DFT results

Crystal & Symmetry & Case & Functional & Bader charge of Ti (ground state) [e] & Change in the Bader charge of Ti (from the perfect crystal) [e] \\
\hline
rutile TiO2 & P42/mnm & vanadium (V, which isn't a vacancy) on Ti's site, charge +1, atom: Ti with 6 O at 1.88 to 2.13 Å, 3.5 Å from the defect & r²SCAN & 2.33 & -0.01 \\